V2W5N7 (Amm2) (+4.5% shear strain between [010] and [001]) was studied in r2SCAN, where its density of states within about 0.4 eV of the Fermi level equals 0.495 states/eV per atom.

Within optB88-vdW, trigonal HfZrMoN3 (P3m1) (-2.4% equibiaxial strain in (0001)) is found to have a density of states within about 0.4 eV of the Fermi level of 0.396 states/eV per atom.

V2MoS6 (P42/mnm) was studied in WC, where its density of states within about 0.4 eV of the Fermi level equals 0.731 states/eV per atom.

cubic Y3Ni6Si2 (Im-3m) (uniaxially strained by +2.4% along [111], zero transverse strain) was studied in PBEsol (remark: doubtful: the average over energy may be far from the value at the Fermi level itself, and can even change the other way), where its density of states within about 0.4 eV of the Fermi level equals 0.795 states/eV per atom.

TiTe2 (Fd-3m) was studied in PBE, where its density of states within about 0.4 eV of the Fermi level equals 0.477 states/eV per atom.

Within LDA, rhombohedral B13N2 is found to have a density of states within about 0.4 eV of the Fermi level of 0.180 states/eV per atom.

orthorhombic Ti2CN (Cmmm) (+4.5% shear, axes [100] and [010]) was studied in PBEsol, where its density of states within about 0.4 eV of the Fermi level equals 0.310 states/eV per atom.

Within r2SCAN, orthorhombic WRuIr2O8 (Cmmm) (-3% equibiaxial strain in (100)) is found to have a density of states within about 0.4 eV of the Fermi level of 0.334 states/eV per atom, an energy relative to the unstrained cell of 44.12 meV/atom and a mean in-plane stress, positive in tension of -22.53 GPa.

Within PBE, monoclinic RuCoNi2Si8 (P2/m) (-4.5% equibiaxial strain in (001)) is found to have a density of states within about 0.4 eV of the Fermi level of 0.291 states/eV per atom, an energy relative to the unstrained cell of 44.87 meV/atom and a mean in-plane stress, positive in tension of -10.86 GPa.

monoclinic Ag5CuSn2 (Pm) (uniaxially strained by -1% along [010]) was studied in r2SCAN, where its density of states within about 0.4 eV of the Fermi level equals 0.254 states/eV per atom, its energy relative to the unstrained cell equals 0.395 meV/atom and its uniaxial stress, positive in tension equals -0.914 GPa.

Within PBE, rhombohedral RuIr3O8 (R-3) (remark: doubtful) is found to have a density of states within about 0.4 eV of the Fermi level of 0.606 states/eV per atom.

Within LDA, LaFe4P12 (Im-3) (remark: doubtful) is found to have a density of states within about 0.4 eV of the Fermi level of 0.288 states/eV per atom.

Within PBE, orthorhombic ordered Zr0.125Ti0.875Si (Amm2) (-1.6% equibiaxial strain in (100)) is found to have a density of states within about 0.4 eV of the Fermi level of 0.581 states/eV per atom.

trigonal ordered Si1.5Ge0.5C (P3m1) was studied in r2SCAN, where its density of states within about 0.4 eV of the Fermi level equals 0.167 states/eV per atom.

Within rev-vdW-DF2, trigonal W2MoTaS8 (P3m1) (remark: doubtful) is found to have a density of states within about 0.4 eV of the Fermi level of 0.174 states/eV per atom.

Within PBE, HfZrTaN3 (P3m1) (at 10 GPa) is found to have a density of states within about 0.4 eV of the Fermi level of 0.353 states/eV per atom.

SiGe5Sb8 (Pm) was studied in PBE, where its density of states within about 0.4 eV of the Fermi level equals 0.305 states/eV per atom.

orthorhombic B4N3As (Amm2) was studied in GFN1-xTB (tight binding) (remark: doubtful: it relaxed to a cell whose proportions differ from the given one's by over 8%), where its density of states within about 0.4 eV of the Fermi level equals 0.105 states/eV per atom.

tetragonal CsTlNb2O7 (P4/mmm) (pressurized to 4 GPa) was studied in PBEsol, where its density of states within about 0.4 eV of the Fermi level equals 0.268 states/eV per atom.

Within LDA, hexagonal RbAg4In6 (P-6m2) (pressurized to 4 GPa) is found to have a density of states within about 0.4 eV of the Fermi level of 0.314 states/eV per atom.

Within PBEsol+SOC, orthorhombic PtSi (Pnma) is found to have a density of states within about 0.4 eV of the Fermi level of 0.265 states/eV per atom.

Within optB88-vdW, NiCo2B (Pnma) (+0.75% biaxial strain in the (001) plane) is found to have a density of states within about 0.4 eV of the Fermi level of 1.046 states/eV per atom, a spin polarisation near the Fermi level of -49.69 % and a largest spin moment on one atom of 1.080 μB.

Within r2SCAN, tetragonal Hf2MoTiO8 (P-4m2) is found to have a density of states within about 0.4 eV of the Fermi level of 0.140 states/eV per atom, a spin polarisation near the Fermi level of 45.02 % and a largest spin moment on one atom of 1.701 μB.

Ti2GeSi3 (C222) (+0.75% uniaxial strain along [001]) was studied in PBEsol (remark: doubtful: the average over energy may be far from the value at the Fermi level itself, and can even change the other way), where its density of states within about 0.4 eV of the Fermi level equals 0.363 states/eV per atom.

In7N5As2 (R3m) was studied in PBE, where its density of states within about 0.4 eV of the Fermi level equals 0.123 states/eV per atom.

rhombohedral Pt2Co3Si10 (R-3m) was studied in r2SCAN, where its density of states within about 0.4 eV of the Fermi level equals 0.217 states/eV per atom.

tetragonal ZnSnS2 (P4mm) was studied in rev-vdW-DF2, where its density of states within about 0.4 eV of the Fermi level equals 0.190 states/eV per atom.

Sn7Ge2Si7 (P3m1) was studied in PBEsol, where its density of states within about 0.4 eV of the Fermi level equals 0.177 states/eV per atom.

Within rSCAN, orthorhombic ordered AgGa1.75Al0.25 (Amm2) is found to have a density of states within about 0.4 eV of the Fermi level of 0.308 states/eV per atom.

orthorhombic BaZrNi8Sn2 (Cmmm) was studied in PBE, where its density of states within about 0.4 eV of the Fermi level equals 0.938 states/eV per atom.

tetragonal Sr2CrVO6 (P4/mmm) (P4/mmm site ordering, fraction of unlike pairs = 67%) was studied in PBE, where its density of states within about 0.4 eV of the Fermi level equals 0.326 states/eV per atom, its spin polarisation near the Fermi level equals 11.57 %, its largest spin moment on one atom equals 2.131 μB and its energy relative to the Fm-3m order equals 7.800 meV/atom.

Within optB88-vdW, Ge2Sc2Te5 (P-3m1) (P-3m1 order with 0% unlike pairs) is found to have a density of states within about 0.4 eV of the Fermi level of 0.525 states/eV per atom.